First-principles data

Compound  Symmetry  Theory  Remark  Mean density of states in a window of roughly ±0.2 eV centred on E_F [states/eV per atom]
GeBiInTe4  I-4m2  r2SCAN+rVV10  doubtful  0.341